Calculated properties

| Formula | Symmetry | Case | Method | Remark | Result |
|---|---|---|---|---|---|
| CdPSb | C2 | Bi substitutional on Sb (Bi_Sb), 1 in 8 | r2SCAN meta-GGA | - | energy of substitution 0.25 eV |
| α-O4TeV | - | (001) facet, 12.1 Å film | optPBE-vdW | doubtful: it includes the strain energy of another functional's geometry | surface energy per unit area 0.59 J m⁻² |